the reaction AlH(CH3)2* → Al(CH3)2* + H* on Al-terminated θ-CuAl2(001) precovered with 6.8 CH3 per nm², 1.46 nm² cell | RPBE//rev-vdW-DF2 (remark: the surface itself rearranges; the layer rearranges into a higher form than its reference, and a lower one may exist; the barrier may be too high, as the path starts above the reactants' lowest state) | reverse activation barrier from the separately adsorbed products: 0.45 eV
surface reaction HF_ad → F_ad + H_ad on Mo(110) in the presence of 11.6 preadsorbed C per nm², 1.12 nm² surface supercell | RPBE//rev-vdW-DF2 (remark: the surface itself rearranges; the layer rearranges into a lower form than its reference; the layer has a lower arrangement that the search missed; counts from the reactant's rearranged layer; the search may have missed a lower arrangement of the layer; may include a further rebuilding of the surface) | reverse activation barrier from the separately adsorbed products: 2.27 eV
the reaction O2* → 2 O* on Si-terminated tetragonal MoSi2(112) precovered with 7.3 O per nm², 1.24 nm² cell | r2SCAN+rVV10//rev-vdW-DF2 (remark: the same calculation in rev-vdW-DF2 missed its lab check on clean surfaces' barriers; the surface itself rearranges; the layer rearranges into a lower form than its reference; the layer has a lower arrangement that the search missed; counts from the reactant's rearranged layer; the top may be too high, as its layer is in a higher form than the reactant's; may include a further rebuilding of the surface) | reverse activation barrier from the separately adsorbed products: 6.76 eV
reaction CO2* → CO* + O* on Ru(0001) precovered with 9.8 CO per nm², 1.02 nm² surface supercell | RPBE//rev-vdW-DF2 (remark: the barrier may be too high, as the path starts above the reactants' lowest state) | reverse activation barrier from the separately adsorbed products: 1.32 eV
H loss from SiH2Cl2* to form SiHCl2* and H* on the Si-terminated (111) facet of C54-type TiSi2 already bearing 10.3 Cl adatoms per nm², 1.36 nm² surface supercell | rev-vdW-DF2 (remark: this method missed its lab check on clean surfaces' barriers; the surface itself rearranges; the layer rearranges into a higher form than its reference, and a lower one may exist; an adsorbed state may be short-lived; the layer rearranges into a lower form than its reference; the layer has a lower arrangement that the search missed; counts from the reactant's rearranged layer; the top may be too high, as its layer is in a higher form than the reactant's; may include a further rebuilding of the surface) | reverse activation barrier from the separately adsorbed products: 1.68 eV
surface reaction O3_ads → O2_ads + O_ads on Ir(111) with 9.7 × 10¹⁴ cm⁻² of preadsorbed O, 1.03 nm² surface supercell | optB88-vdW//rev-vdW-DF2 (remark: the same calculation in rev-vdW-DF2 missed its lab check on clean surfaces' barriers; the layer rearranges into a higher form than its reference, and a lower one may exist; the search may have missed a lower arrangement of the layer; the barrier may be too low, as DFT didn't follow the whole path) | reverse activation barrier from the separately adsorbed products: 1.02 eV | energy of the transition state relative to the gas-phase reactant: -1.61 eV
AlH(CH3)2* → Al(CH3)2* + H* on Al-precovered Al/Ni-terminated NiAl(110) (12.8 Al/nm²), 0.94 nm² surface supercell | optB88-vdW//rev-vdW-DF2 (remark: the same calculation in rev-vdW-DF2 missed its lab check on clean surfaces' barriers; an adsorbed state may be short-lived; the surface itself rearranges; the top lies below the separated reactants or products) | reverse activation barrier from the separately adsorbed products: -0.06 eV
CN* → C* + N* on C-precovered Rh(111) (4.0 C atoms/nm²), 1.01 nm² surface supercell | r2SCAN+rVV10//rev-vdW-DF2 (remark: the same calculation in rev-vdW-DF2 missed its lab check on clean surfaces' barriers; the slab's lower magnetic state isn't used) | reverse activation barrier from the separately adsorbed products: 1.68 eV | energy of the transition state less that on the clean surface, both relative to the gas: 0.91 eV
the reaction CH* → C* + H* on Al/Sc-terminated Al3Sc(111) precovered with 14.6 N per nm², 1.16 nm² cell | RPBE//rev-vdW-DF2 (remark: the surface itself rearranges; the layer rearranges into a higher form than its reference, and a lower one may exist; the layer rearranges into a lower form than its reference; the layer has a lower arrangement that the search missed; the barrier may be too high, as the path starts above the reactants' lowest state; counts from the reactant's rearranged layer; may include a further rebuilding of the surface) | reverse activation barrier from the separately adsorbed products: 3.21 eV
surface reaction Si2H6(ads) → SiH3SiH2(ads) + H(ads) on Ni/Si-terminated NiSi(111) with 2.6 Si adatoms per nm², 1.16 nm² surface supercell | RPBE//rev-vdW-DF2 | reverse activation barrier from the separately adsorbed products: 1.30 eV | energy of the transition state relative to the gas-phase reactant: 0.73 eV
reaction CH4* → CH3* + H* on Al-terminated RuAl(100) precovered with 5.6 CH3 per nm², 1.07 nm² surface supercell | RPBE//rev-vdW-DF2 (remark: the layer rearranges into a higher form than its reference, and a lower one may exist) | reverse activation barrier from the separately adsorbed products: 1.09 eV